DFT results

2H-molybdenum disulfide, Hf(Mo) defect | HSE06 hybrid DFT (remark: spin-orbit coupling matters here, and is left out; less sure for a partly filled d or f shell) | trap level Et − Ev (0/-1) 0.21 eV | trap depth Ec − Et (0/-1) 1.23 eV | trap level Et − Ev (-1/-2) 0.73 eV | trap depth Ec − Et (-1/-2) 0.72 eV
AlMe2Cl adsorbed on α-cristobalite SiO2(101) with 4.9 Cl per nm², coverage 0.61 per nm², intact | r²SCAN+rVV10 (remark: at best metastable, as a reacted form is lower in r2SCAN+rVV10) | adsorption-induced deformation energy of the surface 0.08 eV | adsorbate distortion energy 0.07 eV | interaction energy of the strained adsorbate and surface in the distortion/interaction analysis -0.64 eV | E_ads,nl (nonlocal dispersion part of the adsorption energy) -0.28 eV
electron-impact cracking of SiF3(OAc) gas to SiF2(OAc)⁺ + F + 2e⁻ | PBE0-D3(BJ)//ωB97X-D3(BJ) (remark: not checked against measurements) | thermochemical reaction threshold ΔE(0 K) 13.21 eV
the gas-phase ion-pair formation e⁻ + AlMe3(py) → AlMe2(py)⁺ + CH3⁻ + e⁻, py: pyridine | PBE0-D3(BJ)//ωB97X-D3(BJ) (remark: not checked against measurements) | thermochemical reaction threshold ΔE(0 K) 8.03 eV
C on Si's site near the interface of nitrided SiO2 on the polar faces of 4H-SiC, 5.8 Å into the 4H-SiC from interface 1, the Si face, (0001), of 4H-SiC against nitrided SiO2, at a site bonded to 4 C | HSE06 hybrid DFT (remark: one site in one model; one charge is only metastable; this method missed its lab check) | thermodynamic transition level ε(-1/-2) relative to the valence band maximum of amorphous SiO2 5.82 eV | thermodynamic transition level (-1/-2), energy below the conduction band minimum of amorphous SiO2 1.65 eV
gas-phase ion-pair formation e⁻ + SnCl2(NMe3) → SnCl(NMe3)⁺ + Cl⁻ + e⁻ | ωB97M-V//ωB97X-D3(BJ) (remark: not checked against measurements) | thermochemical reaction threshold ΔE(0 K) 6.52 eV
amorphous hydrogenated silicon carbonitride (a-SiCN:H) containing 21 at.% hydrogen (Si46N32C26H28 model), one Ar atom | PBE0-D3(BJ) on r²SCAN+rVV10 geometries (remark: not checked against measurements; the glass is a bond-switching model) | median Ea for permeation (highest transition state on the easiest route through the glass vs. the free gas, n = 5 cells) 2.52 eV | median diffusion barrier over 5 cells (highest point on the lowest-barrier path through the glass, relative to the lowest-energy site) 2.41 eV
rutile VO2 (P42/mnm) | rev-vdW-DF2 (remark: has imaginary modes; open d shells are described poorly without a U) | energy difference E(Pbca) − E(this phase) 0.020 eV atom⁻¹ | energy difference E(P21/c) − E(this phase) 0.000 eV atom⁻¹